Calculated properties

Within LDA, ZrSnS$_{4}$(1 1 0) surface (space group Imma, orthorhombic) (5.1 Å thick film) is found to have an electron affinity (EA) of 5.06 eV.

Within WC, a nanosheet of SnGe$_{5}$S$_{6}$ (remark: doubtful) is found to have an electron affinity (EA) of 3.45 eV.

Within HSE, the (101) surface of Fe2CoB2 (space group P4/mbm) (6.3 Å film) (remark: doubtful: it includes the strain energy of another functional's geometry) is found to have a surface formation energy of 3.05 J/m2.

The Mn$_{Ni}$ defect in ZrNiInSe$_{3}$ (space group Cmcm, orthorhombic) (sublattice concentration 1/6) was studied in HSE (remark: doubtful: the run may have ended in a false, metastable or unconverged electronic or spin state), where its total magnetic moment per cell equals 9 Bohr magnetons.

A (110) surface slab of Mg$_{2}$AuAg (≈9 Å thick, Ag → Pd substitution at the outermost Ag sites) was studied in HSEsol (remark: doubtful), where its density of states within about 0.2 eV of the Fermi energy equals 0.331 states/eV per atom.

Within vdW-DF-cx, the neutral Rh$_{Fe}$ defect in BaFeRhP$_{2}$ (space group I$\bar{4}$m2, tetragonal) (25-atom cell, μ$_{i}$ = μ$_{i}$(pure element)) (remark: doubtful: it includes the strain energy of another functional's geometry) is found to have a formation energy of -0.59 eV.

Within HSE, the Y$_{Pd}$ defect in B2 PdIn (sublattice concentration 1/16) is found to have a density of states within about 0.4 eV of the Fermi energy of 0.335 states/eV per atom.

θ-alumina(1 0 0) surface (space group C2/m, monoclinic) (5.7 Å thick film) was studied in MACE-MPA-0 (machine-learned potential), where its surface formation energy equals 0.58 J/m2. Experiment gives Al2O3 (phase not stated) a mean surface energy of 0.905 J/m² (face).

The Ga$_{Mn}$ defect (next to 4 Co and 4 Mn) in Mn$_{2}$CoAl (space group F$\bar{4}$3m, cubic) (sublattice concentration 1/16) was studied in r²SCAN, where its ΔE$_{sub}$ equals -0.32 eV.

Zn$_{3}$SSe$_{2}$ (space group Cc, monoclinic) was studied in HSE, where its average distance d$_{avg}$ from Se to the 4 nearest atoms equals 2.462 Å.

Within GGA-PBEsol, the Mo$_{Ta}$ defect in TaFe$_{4}$Zn (space group F$\bar{4}$3m, cubic) (sublattice concentration 1/4) (remark: doubtful) is found to have a ΔE$_{sub}$ of 0.98 eV.

NiPt3Ag5 (space group Imm2) was studied in SevenNet-l3i5 (machine-learned potential), where its formation energy equals 0.08 eV atom⁻¹.

Within PBEsol+DMFT, TiV$_{3}$N$_{2}$ (space group Imma, orthorhombic) is found to have a calculated E$_{g}$ of 0.00 eV.

Within GGA-PBEsol, a (100) surface slab of SrPtAuSn$_{2}$ (thickness ≈ 9 Å, indices referred to the ordered cell, Pb substituted for the outermost Sn) is found to have a ⟨d$_{NN}$⟩ of 2.788 Å, a thickness between the outermost atoms of 8.411 Å and a substituent–host nearest-neighbor distance in the film of 2.738 Å.

The Bi$_{Te}$ defect (site 1 of 4) in In$_{7}$GaTe$_{4}$Se$_{4}$ (space group Pm, monoclinic) (sublattice concentration 1/8) was studied in LDA, where its calculated energy separation between the highest filled and lowest empty states equals 0.000 eV.

CsCaMnCl$_{6}$(1 0 0) surface (space group C2, monoclinic) (6.9 Å thick film) was studied in HSE12, where its valence band maximum below the vacuum level equals 8.33 eV.